Calculated properties

We ran PBEsol on the point defect Ge_P in rhombohedral gallium monophosphide (GaP) in R3̄m (biaxial ε_∥ = +0.75% on (0001), doping level 1/14) and found that its lattice constant a is 3.856 Å, its lattice constant c is 19.15 Å, its mean distance from the doped site to its 4 nearest neighbours is 2.397 Å and its change in volume per atom is 0.624 %.